Mo(NH3)Cp2 adsorbed on Mo/N-terminated β-Mo2N(001)
functional: rev-vdW-DF2
remark: an adsorbate's ring lies on the surface, and has nearly left its metal
shortest interfacial Mo–N bond, adsorbate Mo to surface N: 1.99 Å
nearest-neighbor distance from adsorbate Mo to surface Mo: 2.54 Å
shortest interfacial C–Mo bond, adsorbate C to surface Mo: 2.19 Å
shortest interfacial H–Mo bond, adsorbate H to surface Mo: 2.09 Å
longest Mo-C bond length in the adsorbate: 2.66 Å
r_max(C–C), adsorbate-internal bonds: 1.53 Å